Computed values

We ran PET-MAD-S 1.6 (machine-learned potential) on Pb2SiGeC2 (space group P3m1) and found that its G$_{Hill}$ is 26.49 GPa, its modulus of elasticity (Hill average) is 68.52 GPa, its C11 is 155.2 GPa, its C12 is 52.15 GPa, its C13 is 9.10 GPa and its C33 is 84.50 GPa.

We ran SCAN0 on ScAlO3 (space group P21/m) (-1.5% biaxial strain in the (100) plane) and found that its calculated minimum direct band gap is 8.099 eV.

When Mg5Y (space group Cmmm) (+1.2% shear strain between [001] and [100]) is calculated with PET-OMAD-S (machine-learned potential) (remark: without LO-TO splitting), the highest-frequency Γ mode without LO–TO splitting is 232 cm^-1.

We ran DFT-HSE06 on PbSc$_{2}$RuO$_{6}$ (space group R3) and found that its calculated electronic band gap is 1.4 eV.

When ZrCuAg$_{2}$ (space group I4/mmm) is calculated with SevenNet-l3i5 (machine-learned potential), the G$_{Hill}$ is 27.49 GPa, the modulus of elasticity (Hill average) is 76.42 GPa, the C11 is 137.3 GPa, the C12 is 103.5 GPa, the C13 is 107.0 GPa and the C33 is 132.9 GPa.

We ran DFT-PBEsol on NiCN$_{2}$ (space group R-3m) and found that its heat of formation is 0.2 eV/atom.

When wurtzite GaN (space group P63mc) (+3% biaxial strain in the (10-10) plane, other dimensions held) is calculated with DFT-PBEsol, the lowest optical phonon frequency at Γ (imaginary shown as negative) is 136.8 cm^-1, the one-third of the trace of the high-frequency dielectric tensor is 6.316 and the direction-averaged n(0) is 2.513. In experiments on unstrained GaN (P63mc), the refractive index is 2.33. In experiments on unstrained GaN (hexagonal, P63mc), the electronic permittivity is 5.35 (298 K).

We ran HSE12 on MoSi2-type Au$_{2}$Al (+0.5% (001) biaxial strain) and found that its volume is 16 Å³ per atom.